crystal  space group  case  theory  remark  result
Si dangling bond (backed by two O and one Si) with added F near the interface of SiO2 on Si(110)  -  1.4 Å into the amorphous SiO2 from interface 1  HSE06 hybrid DFT  one site in one model; shallow levels aren't counted; a lower structure may be missing  stable defect charge state q from VBM to CBM of Si 0.00 e
AlMeCl2 adsorbed on hydroxylated monoclinic HfO2(-111), with 2.3 terminal OH and 2.3 bridging OH per nm²  -  coverage 0.76 per nm², intact  HSE06-D3//r2SCAN+rVV10  not checked against measurements; counts from the monomer, though the vapour can be largely dimers; a bond of the surface opens  electronic adsorption energy ΔE_ads, exothermic negative -3.38 eV
gaseous Rh(CO)  -  name: carbonylrhodium  ωB97X-D3(BJ)  -  harmonic frequency ω_1 (of 4 modes, lowest first) 313 cm⁻¹; harmonic frequency ω_2 (of 4 modes, lowest first) 314 cm⁻¹; harmonic frequency ω_3 (of 4 modes, lowest first) 505 cm⁻¹; harmonic frequency ω_4 (of 4 modes, lowest first) 2130 cm⁻¹
two-atom system of uncharged V and Kr in free space  -  lowest electronic state found, relative to the separate atoms  scalar-relativistic CCSD(T)  not checked against measurements  V(r = 0.4 Å) 2728.5 eV; V(r = 0.45 Å) 1918.2 eV; V(r = 0.5 Å) 1395.2 eV; V(r = 0.6 Å) 804.0 eV; V(r = 0.7 Å) 494.0 eV; V(r = 0.8 Å) 310.4 eV
gas-phase reaction SiMe3(OEt) + H2O → SiMe3(OH) + EtOH  -  -  r2SCAN-D4//PBE0-D3(BJ)  not checked against measurements; the barrier from the reactants' complex may be much higher  ΔH^‡ at 298 K for one step, referenced to isolated reactants 112.7 kJ mol⁻¹
tetragonal titanium trialuminide (TiAl3)  #139  N at an interstitial site, most stable site, N next to 4 Al and 2 Ti, N taken from NH3 with release of H2  RPBE on rescaled r2SCAN geometries  not checked against measurements  E_sol (no ZPE) 0.46 eV; dissolution energy with r2SCAN zero-point correction 0.04 eV
the gas-phase dissociative ionization e⁻ + iPr → C3H6 + H⁺ + 2 e⁻  -  parent molecule: isopropyl radical  ωB97M-V//ωB97X-D3(BJ)  not checked against measurements  thermodynamic energy threshold E_thr at 0 K 14.99 eV
bare Cu(111)  -  reaction Hf(NO3)4 → HfN4O12* (with its ring open) at a full inhibitor layer of acetic acid (bound by AcOH → C2H3O2* + ½ H2; 6.7 per nm²), less one molecule per cell,, 1.48 nm² cell  r2SCAN+rVV10  the inhibitors move aside, over an unknown barrier  r‡(N–O) for the reacting atoms 1.71 Å; r‡(N–Cu) for the reacting atoms 2.03 Å; r‡(O–Cu) for the reacting atoms 2.02 Å
gas-phase reaction HfCl4(PH3) → HfCl4 + PH3  -  -  ωB97M-V//PBE0-D3(BJ)  not checked against measurements  bond dissociation energy at 298 K (as an enthalpy) 38.8 kJ mol⁻¹; reaction Gibbs energy, ΔrG, at T = 298 K and p = 1 bar -1 kJ mol⁻¹; reaction Gibbs energy, ΔrG, at T = 500 K and p = 1 bar -29 kJ mol⁻¹; reaction Gibbs energy, ΔrG, at T = 700 K and p = 1 bar -56 kJ mol⁻¹
clean (110) facet of Mo  -  MoCl5 adsorbed on a full inhibitor layer of thiophene (bound by thiophene → C4H4S*; 2.6 per nm²), less one molecule per cell,, 1.54 nm² cell  r2SCAN+rVV10  not checked against measurements  energy change on adsorption of the intact molecule (negative if bound) -4.36 eV
AlN(10-10), with one NH2 on each top Al and one H on each top N  -  reaction N-H* + MoO2Cl2 → N-MoO2Cl* + HCl (first ligand exchange), 0.93 nm² cell  r2SCAN+rVV10  -  d(Mo-N) of the new bond, product 1.93 Å
wurtzite Al0.75Sc0.25N with Mg on 2.08% of the cation sites and O on 2.08% of the anion sites  -  stress-free, one quasi-random Al35Sc12MgN47O cell, lowest unconstrained path found for polarization reversal in 48 formula units  HSE06 on r2SCAN+rVV10 geometries  not checked against measurements  energy barrier for polarization reversal 73.1 meV per formula unit
amorphous Ga-Zn oxide (Ga:Zn = 5:1)  -  Ga atom (bonded to 5 O at 1.89 to 1.97 Å) (the lower in coupling of 2 such), defect-free, quenched sample 1  r2SCAN meta-GGA  such values missed their lab check; a learned potential made the glass  C_Q (e²qQ/h) of ⁷¹Ga 11.3 MHz; EFG asymmetry parameter η 0.79
a-InZnO (In:Zn = 1:1)  -  metal with a share of the trapped electrons at interstitial H (charge -1; with two electrons trapped on metals)  r2SCAN ΔSCF  not checked against measurements; a learned potential made the glass; without the cell's charged background, about 0.2 eV higher per unit of positive charge; most sites may ionize in a larger cell; some sites aren't minima in HSE06; most sites include a lasting rearrangement of the glass; most sites are probably less stable than at charge +1  site-averaged In 3d CLS (21 In sites, site BE minus mean In BE in the defect-free film) -0.30 eV; lowest In 3d chemical shift from the mean indium binding energy in the defect-free film (21 sites where the atom is indium) -0.82 eV; XPS binding-energy shift of In 3d from the indium average in the defect-free film (highest value among 21 sites where the probed atom is In) 0.01 eV; avg. ΔBE(In 3d) (6 sites bonded to 3 O, vs. mean In BE of the defect-free film) -0.23 eV; avg. ΔBE(In 3d) (10 sites bonded to 4 O, vs. mean In BE of the defect-free film) -0.34 eV; avg. ΔBE(In 3d) (5 sites bonded to 5 O, vs. mean In BE of the defect-free film) -0.30 eV
gaseous GeCl2  -  name: germanium dichloride  ωB97X-D3(BJ)  -  centre-to-ligand Ge–Cl distance 2.172 Å; angle subtended at Ge by two Cl atoms 99 °
diamond cubic silicon  #227  substitutional Rh impurity, in its lowest form at each charge  HSE06 hybrid DFT  the spin is unsure  defect level E(0/-1) − Ev, hydrostatic strain with ΔV/V₀ = -1.5% 0.868 eV; defect level E(0/-1) − Ev, hydrostatic strain with ΔV/V₀ = +1.5% 0.902 eV; (0/-1) transition level above the valence band maximum under -2% biaxial (001) in-plane strain, for the lowest-energy orientation 0.659 eV; (0/-1) transition level above the valence band maximum under +2% biaxial (001) in-plane strain, for the lowest-energy orientation 0.667 eV; ε(0/-1) − E_VBM for the lowest-energy orientation under [110] uniaxial stress at -1% strain 0.779 eV; ε(0/-1) − E_VBM for the lowest-energy orientation under [110] uniaxial stress at +1% strain 0.791 eV
Ge(100)-2×1 with the dangling bond of every dimer atom saturated by one H  -  etch step (*Ge)GeF3 + HF(g) + H2O(g) → *GeH + GeF4(g) + H2O(g) (HF breaking the last Ge-Ge back bond, with H2O as the proton's relay; once the site has reacted with 2 HF), 1.28 nm² cell  r2SCAN+rVV10  its k-points omit Γ, so the gap may be too wide  energy of the highest occupied state of the initial slab, referenced to vacuum -5.47 eV; slab conduction band minimum (CBM) including surface states, relative to vacuum, before reaction -3.99 eV
InF3 + Si2H6 → In(SiH3)F2 + SiH3F (silylation, gas phase)  -  -  CCSD(T)//ωB97X-D3(BJ)  not checked against measurements  enthalpy of reaction at 298 K -147.3 kJ mol⁻¹
clean (110) facet of W  -  MoO2Cl2 adsorbed on a full inhibitor layer of pyridine (bound by pyridine → C5H4N* + ½ H2; 4.7 per nm²), 1.48 nm² cell  transition-state theory on optB88-vdW//r2SCAN+rVV10  not checked against measurements; it binds more strongly between the inhibitors; the adsorbed precursor is ionized, so this holds only at about one per cell; with estimated vibrations  Ea(molecular desorption, 400 °C) in the Arrhenius rate law 0.89 eV; log10(k_des/s⁻¹) for molecular desorption at 250 °C 7.9; log10(k_des/s⁻¹) for molecular desorption at 400 °C 9.8; log10(k_des/s⁻¹) for molecular desorption at 550 °C 11.0
Ni-terminated fluorite NiSi2(100) with a flat, clean surface  -  primitive surface cell  r2SCAN meta-GGA  not checked against measurements  interband reflection fraction for electrons 0.08
one Sn atom on suspended single-layer 1H-WS2 with two adjacent S2 double vacancies, each an empty column  -  -  RPBE on r2SCAN+rVV10 geometries  not checked against measurements  energy barrier for passing through the monolayer from the landing site 3.97 eV
atom of phosphorus in place of silicon at the coherent boundary between the (001) face of C54 TiSi2 and the O-terminated (0001) face of α-quartz SiO2  -  one solute atom per 0.59 nm², matched at 1:1 surface cells, rotated by 0.1°, SiO2 strained by -2.9% and -3.4%, with a the shortest axis and c the longest  DFT (PBEsol)  not checked against measurements; an idealized interface, with no sites tried inside the SiO2  ΔE_seg for the lowest-energy segregation site, bulk TiSi2 substitutional reference (negative = attractive) -0.31 eV
Al(CH3CH(CH2)CH3)(iPr-amd) adsorbed on Al/Co-terminated CoAl(110)  -  iPr-amd: N,N'-diisopropylacetamidinate  rev-vdW-DF2  -  net Bader charge of the adsorbate 0.39 e; ΔΦ_ads at an area of 1.6 nm² per adsorbate -1.10 eV; maximum harmonic vibrational wavenumber of the adsorbate 3040 cm⁻¹
aqueous Si-H at a corner of a ten-atom cage cut from silicon and capped with H, as on a (111) face  -  before any attack on the bond shown by the dash  B3LYP-D4/C-PCM  -  distance between the central Si and the leaving H 1.492 Å